Calculated properties

| formula | system | method | remark | initial-state Zn 1s core-level binding energy shift relative to the Zn average in the defect-free film [eV] | defect-induced initial-state shift in the Zn 1s binding energy of the same atom [eV] |
|---|---|---|---|---|---|
| reduced-density amorphous InGaZnO4 (ρ = 4.75 g cm⁻³) | Zn atom (bonded to 3 O; 3.31 Å from the defect) at an O vacancy (charge +2; the missing O was bonded to 1 In and 1 Ga; nearest metals In at 2.4 Å, Ga at 2.5 Å, In at 3.0 Å, Ga at 3.3 Å and Zn at 3.3 Å) | DFT (r2SCAN) | not checked against measurements; a learned potential made the glass; includes a lasting rearrangement of the glass; without the cell's charged background, about 0.2 eV higher per unit of positive charge; with the core hole its sign may differ | 0.62 | 0.31 |